Simulation summary

NaCaScWO6 (P21) was studied in r2SCAN+U, where its magnetic moment equals 0.00 μB per atom.

Within DFT-r2SCAN, InAs3O9 (P-6c2) is found to have a magnetic moment of 0.00 μB per atom.

Zn35OTe27S7 (P1) was studied in HSEsol, where its magnetic moment equals 0.00 μB per atom.

Within DFT-r2SCAN, Fe6Ga2B (P-62m) is found to have a magnetic moment of 1.67 μB per atom.

Within DFT-HSE06, ordered Ba0.5Ca0.5HfO3 (R3) is found to have a magnetic moment of 0.00 μB per atom.

Within DFT-r2SCAN, Rh3RuO6 (R3) is found to have a magnetic moment of 0.00 μB per atom.

SnP2O6F2 (P-3) was studied in DFT-r2SCAN, where its magnetic moment equals 0.00 μB per atom.

LiAu14Zn10In3 (R3) was studied in DFT-r2SCAN, where its magnetic moment equals 0.00 μB per atom.

Within DFT-r2SCAN, Gd2Pt (Pnma) (remark: the magnetic order is undecided) is found to have a magnetic moment of 5.08 μB per atom.

Mg4Cd4Se3S5 (P-4m2) was studied in LAK, where its magnetic moment equals 0.00 μB per atom.

Sc2Pt5Al (Pbam) was studied in DFT-r2SCAN, where its magnetic moment equals 0.00 μB per atom.

Within DFT-r2SCAN, Cu29Be3Ge4 (C2/m) is found to have a magnetic moment of 0.00 μB per atom.

LiBaCuSiTe4 (I-4) was studied in DFT-HSE06, where its magnetic moment equals 0.00 μB per atom.

Sn2Ge7Si6 (C2221) was studied in r2SCAN+rVV10, where its magnetic moment equals 0.00 μB per atom.

Within r2SCAN+rVV10, CsSr5N10 (P4/mmm) is found to have a magnetic moment of 0.07 μB per atom.

Within r2SCAN+rVV10, Ta3O6N (Cc) is found to have a magnetic moment of 0.00 μB per atom.

Within r2SCAN+rVV10, 2H-GaS is found to have a magnetic moment of 0.00 μB per atom.

tetragonal perovskite TiSnO3 was studied in DFT-r2SCAN, where its magnetic moment equals 0.00 μB per atom.

Within DFT-r2SCAN, Ti25Pd27Sn26 (R3) is found to have a magnetic moment of 0.00 μB per atom.

Co3AlSi5 (Imm2) was studied in DFT-r2SCAN, where its magnetic moment equals 0.00 μB per atom.

Within r2SCAN+rVV10, Zn4Sb2Te3 (I41/amd) is found to have a magnetic moment of 0.00 μB per atom.

CaNi4Zn9 (I4/mcm) was studied in DFT-r2SCAN, where its magnetic moment equals 0.00 μB per atom.

Within r2SCAN+U, KFeMo2O8 (P-3m1) is found to have a magnetic moment of 0.00 μB per atom.

YMn4Al7Te16 (P-4) was studied in DFT-HSE06, where its magnetic moment equals 0.00 μB per atom.

Within DFT-r2SCAN, ZrTaIr2GeSb (P-4m2) is found to have a magnetic moment of 0.00 μB per atom.

V2W2O11 (Amm2) was studied in DFT-r2SCAN, where its magnetic moment equals 0.00 μB per atom.

Within r2SCAN+U, Rb3Mo2O8 (C2/m) (remark: the magnetic order is undecided) is found to have a magnetic moment of 0.08 μB per atom.

Within DFT-r2SCAN, Zn5O4S (I-4) is found to have a magnetic moment of 0.00 μB per atom.

ordered Hg0.75Zn0.25S (I-42m) was studied in DFT-r2SCAN, where its magnetic moment equals 0.00 μB per atom.

Within DFT-r2SCAN, Lu5W2N5 (I4/mmm) is found to have a magnetic moment of 0.00 μB per atom.

Within DFT-r2SCAN, ZnB12C2 (Imma) is found to have a magnetic moment of 0.00 μB per atom.

AlSiS3 (R-3) was studied in r2SCAN+rVV10, where its magnetic moment equals 0.00 μB per atom.